Calculated properties

Crystal; Space group; Theory; Critical temperature Tc (Coulomb pseudopotential μ* = 0.10) [K]; Critical temperature Tc (Coulomb pseudopotential μ* = 0.16) [K]
nickel germanide NiGe2; Fm-3m; DFT-r2SCAN; 0.58; 0.00
yttrium zirconium nitride YZr2N3; I4/mmm; DFT-r2SCAN; 11; 5.8
TaSiAs; P4/nmm; PBEsol + spin-orbit coupling; 0.00; 0.00
intermetallic HfRuIrIn; F-43m; PBEsol + spin-orbit coupling; 0.00; 0.00
antifluorite Ir2P; -; DFT-r2SCAN; 0.00; 0.00
anti-NiAs-type RhB; -; DFT-r2SCAN; 0.00; 0.00
Ca2LaRh; Cmcm; DFT-r2SCAN; 0.00; 0.00
intermetallic Hf2Pd; I4/mmm; PBEsol + spin-orbit coupling; 0.13; 0.00
molybdenum nitride MoN; P63/mmc; DFT-r2SCAN; 12; 6.6
α-Al3Y; -; DFT-r2SCAN; 0.00; 0.00
orthorhombic NiGe; Pnma; DFT-r2SCAN; 0.00; 0.00
hafnium titanium boride HfTiB4; P6/mmm; DFT-r2SCAN; 0.00; 0.00
YAuSn; P63mc; DFT-r2SCAN; 0.00; 0.00
intermetallic Y3RhAu2In3; P-62m; PBEsol + spin-orbit coupling; 0.85; 0.22
intermetallic CaCuIn2; Cmcm; DFT-r2SCAN; 0.00; 0.00
intermetallic ZrAuGa; P-6m2; PBEsol + spin-orbit coupling; 0.00; 0.00